First-principles data

PBE+D3(BJ) run on Al1 Br2 Cl2 Cu1 [Cm] finished: mean distance d_avg of the 6 nearest atoms from the Al site = 2.442 Å
DFT (PBEsol) run on ordered Sc0.5Al0.5N [C2/m] finished: mean distance d_avg of the 6 nearest atoms from the Al site = 2.121 Å
DFT (PBE) run on Al1 O7 Si2 Y1 [C2] finished: mean distance d_avg of the 6 nearest atoms from the Al site = 1.958 Å
DFT (PBE) run on Al2TaNbO8 [C2/m] finished: mean distance d_avg of the 6 nearest atoms from the Al site = 1.953 Å
DFT (r2SCAN) run on Al1 N6 Sc4 Y1 [Cm] finished: mean distance d_avg of the 6 nearest atoms from the Al site = 2.216 Å